{"compound": "interstitial N at the coincidence interface of B20 CoSi(001) with two sheets of graphene", "system": "0.77 nm² per solute atom, 4:15 coincidence of surface unit cells, 15° in-plane rotation, strain in graphene of 0.8% and -3%", "method": "RPBE+D4", "remark": "not checked against measurements; an idealized interface, with no sites tried inside the graphene; the interface was relaxed in a higher electronic state", "segregation energy from an interstitial site in bulk CoSi (negative if bound) (most stable site) [eV]": -2.93}